Calculated properties

| Compound | Case | Functional | Remark | Result |
|---|---|---|---|---|
| the gas-phase dissociative ionization e⁻ + GaH(OEt) → Ga(OEt)⁺ + H + 2 e⁻ | - | B2GP-PLYP-D3(BJ)//ωB97X-D3(BJ) | not checked against measurements | 0 K thermochemical limit for the reaction 9.96 eV |
| aqueous cleavage of the Si-H bond of Si(OSiH3)3-H (a cluster model of silicon's native oxide) by HF with H3O⁺ | associative mechanism, 3 additional explicit waters, preformed etchant complex at 1 mol/L | r2SCAN-D4/SMD//B3LYP-D4 | this method missed its lab check; the change with temperature is unreliable | decadic logarithm of the Eyring–Polanyi rate per bond in s⁻¹ at 80 °C with the pre-formed etchant complex at 1 mol dm⁻³ -1.1 |
| clean (100)-oriented tungsten surface | one impact of a neutral 15 eV He atom, incident along the normal, on a line that passes 0.55 Å from W at the top and 1.49 Å from W 1.5 Å below the top, slab at 0 K, at the moment of the greatest force on the projectile | PBEsol on r2SCAN geometries | not checked against measurements; one trajectory, not a mean | relative potential energy (reference: substrate at rest, projectile far from the surface) 11.52 eV |
| amorphous SiO₂ bearing 4.1 Si-CH₃ per nm², with adsorbed ClF₃ | 0.69 intact molecules per nm² | RPBE-D3//r2SCAN+rVV10 | not checked against measurements; one small patch, and a learned potential made the glass; at best metastable, as a reacted form is lower in r2SCAN+rVV10 | adsorption energy (negative if bound) -0.41 eV |
| gaseous GaH2Me | name: dihydrido(methyl)gallium | binary-encounter-Bethe (BEB) theory on Hartree-Fock orbitals with an ωB97M-V threshold | not checked against measurements | electron-impact total ionization cross section (TICS) at 12 eV 0.286 Å²; electron-impact total ionization cross section (TICS) at 15 eV 1.03 Å²; electron-impact total ionization cross section (TICS) at 20 eV 2.74 Å²; electron-impact total ionization cross section (TICS) at 30 eV 4.93 Å²; electron-impact total ionization cross section (TICS) at 50 eV 6.63 Å²; electron-impact total ionization cross section (TICS) at 70 eV 6.93 Å² |
| O₂ on the bare (111) surface of bixbyite In₂O₃ | 0.56 intact molecules per nm² | r2SCAN+rVV10 | - | min. nonbonded d(O···In), O in adsorbate, In in surface 2.91 Å; largest change in oxygen-oxygen bond length on adsorption 0.002 Å |
| melt-quenched amorphous InGaZnO₄ (quench rate 270 K/ps) | O atom (bonded to 1 In, 2 Ga and 1 Zn; 3.73 Å from the defect) at interstitial H (charge +1; as a hydroxyl; nearest metals Ga at 2.3 Å, Zn at 2.5 Å, Zn at 2.6 Å, Ga at 2.6 Å and Zn at 2.8 Å) | LAK on r2SCAN geometries | such values missed their lab check; a learned potential made the glass; includes a lasting rearrangement of the glass | ¹⁷O C_Q 3.38 MHz |
| gas-phase dissociative electron attachment e⁻ + IrMe3 → IrMe2 + CH3⁻ | - | r2SCAN-D4//ωB97X-D3(BJ) | not checked against measurements | 0 K thermochemical limit for the reaction 2.77 eV |
| clean monoclinic HfO₂(1̄11) substrate after MoO₂Cl₂ adsorption | 0.76 intact molecules per nm² | r2SCAN+rVV10 | - | sum of the net atomic Bader charges over the adsorbate -0.32 e; adsorbate-induced shift of the vacuum level 0.70 eV |
| gas-phase dissociative electron attachment e⁻ + SbMe2(iPr) → SbMe2⁻ + iPr | - | PBE0-D3(BJ)//ωB97X-D3(BJ) | not checked against measurements | 0 K thermochemical limit for the reaction 1.37 eV |
| (0001) face of ruthenium with 25% of its hcp hollows filled by oxygen in a 2×2 superstructure | N atom (bonded to C and N, and to Ru of the surface) of intact adsorbed 1,2,4-triazole, areal coverage of 0.99 per square nanometer | RPBE ΔSCF on r2SCAN+rVV10 geometries | its lab check passed, but had no case like this | N 1s binding energy (referenced to the Fermi level, calibrated to one measured line) 400.03 eV |
| Al_Ga accompanied by added H near the interface of an a-SiO₂ layer on a-InGaZnO₄ (model #2) | 4.1 Å into the a-InGaZnO₄ from interface 1 | hybrid DFT (HSE06) | one site in one model; not checked against measurements | passivation reaction energy at the midgap Fermi level of amorphous InGaZnO₄, chemical potential set by H₂ molecules (negative if exothermic) -1.81 eV |
| clean TiN(100) surface | reaction MoCl5 → MoCl4* + Cl* at a full inhibitor layer of butylamine (bound by BuNH2 → C4H10N* + ½ H2; 5.6 per nm²), slab cell with a surface area of 1.78 nm² | optB88-vdW//r2SCAN+rVV10 | not checked against measurements; a product has no bond to the surface, and might desorb | energy change of reaction from isolated reactants to adsorbed products -1.68 eV |
| SiH₃N(C(CH₃)(NCH₃))(CH₃)* → Me-amd* + SiH₃* on the Ni/Si-terminated NiSi(111) surface | Me-amd: N,N'-dimethylacetamidinate | optB88-vdW//rev-vdW-DF2 | the same calculation in rev-vdW-DF2 missed its lab check; it probably has a faster way to split | Ea from the adsorbed reactant 0.65 eV; Ea,app (from the gas-phase reactant) -1.64 eV |
| In-Ga-Zn oxide (amorphous, 2:1:1 metal atomic ratio) | In atom (neighbours O at 2.14, 2.16, 2.19 and 2.20 Å; H at 1.95 Å; nearest metal Zn at 2.86 Å; 1.84 Å from the defect) with the most spin in its sphere at an O vacancy holding one H (charge 0; as H on metal; the missing O was bonded to 3 In and 1 Zn; nearest metals In at 1.8 Å, Zn at 2.1 Å, In at 2.2 Å, In at 2.4 Å and Ga at 3.3 Å) | HSE06 on r2SCAN geometries | a learned potential made the glass; it may ionize in a larger cell; this form is never the stable one in HSE06 | spin-up minus spin-down s-electron count in the atomic PAW sphere 0.061 electrons; p-projected spin density integrated over the atomic PAW sphere 0.061 electrons; local d spin magnetization in the PAW sphere 0.016 electrons |
| gas-phase ion-pair dissociation e⁻ + SiClBrI₂ → SiClI₂⁺ + Br⁻ + e⁻ | - | r2SCAN-D4//ωB97X-D3(BJ) | not checked against measurements | 0 K thermochemical limit for the reaction 7.73 eV |